Simulation summary

## Cd4Zn4S7Se (P3m1)
PET-OMat-S+D3(BJ) (machine-learned potential) results
E_form: -0.72 eV/atom